Calculated properties

1. Ru<sub>12</sub>Al<sub>2</sub>Ge (I4/m, tetragonal): TM (remark: doubtful: the average over energy may be far from the value at the Fermi level itself, and can even change the other way) DOS within ~0.4 eV of E<sub>F</sub> 1.148 states/eV per atom
2. ordered TiSe<sub>1.5</sub>Te<sub>0.5</sub> (P-6m2, hexagonal): r2SCAN+D3(BJ) DOS within ~0.4 eV of E<sub>F</sub> 0.547 states/eV per atom